DFT results

## HfSeTe in P3m1
optB88-vdW results
near-Fermi-level density of states (DOS, window half-width ≈ 0.2 eV): 0.193 states/eV per atom
⟨v$_F$⟩: 3.955 10⁵ m/s

## BaSn in Cmcm, (100) surface, 8.1 Å film
PBEsol results
near-Fermi-level density of states (DOS, window half-width ≈ 0.2 eV): 1.110 states/eV per atom

## ZrGe, (10$\bar{1}$0)-oriented film, ~10 Å thick, outermost Ge replaced by Al
PBEsol results
remark: doubtful
near-Fermi-level density of states (DOS, window half-width ≈ 0.2 eV): 0.760 states/eV per atom

## FeCoB$_2$ in Amm2, (010) slab, 8.6 Å thick film
r2SCAN+rVV10 results
near-Fermi-level density of states (DOS, window half-width ≈ 0.2 eV): 0.604 states/eV per atom
spin polarization ratio near the Fermi energy: -35.66 %
maximum site-projected spin moment: 2.573 μ_B

## InAlBi$_2$ in R$\bar{3}$m, (11$\bar{2}$0) slab, 8.5 Å thick film
PBE results
near-Fermi-level density of states (DOS, window half-width ≈ 0.2 eV): 0.577 states/eV per atom

## PdNiGe$_2$ in P2$_1$/m, (010) slab, 7.1 Å thick film
PW91 results
near-Fermi-level density of states (DOS, window half-width ≈ 0.2 eV): 0.494 states/eV per atom

## CoCu in Pmmn, (001) slab, 15.0 Å thick film
PBEsol results
near-Fermi-level density of states (DOS, window half-width ≈ 0.2 eV): 0.912 states/eV per atom
spin polarization ratio near the Fermi energy: -63.38 %
maximum site-projected spin moment: 1.631 μ_B

## Ru$_2$IrCo in I4/mmm, (100) slab, 5.6 Å thick film
PBE results
near-Fermi-level density of states (DOS, window half-width ≈ 0.2 eV): 1.780 states/eV per atom